Q: What does r2SCAN give for CHfN3Zr3 (No. 123)?
A: The volume per atom is 12.2 Å³/atom.

Task: estimate the PBEsol result for C6HfZr5 (No. 12) (+0.75% biaxial strain in the (100) plane).
Answer: volume per atom 12.7 Å³/atom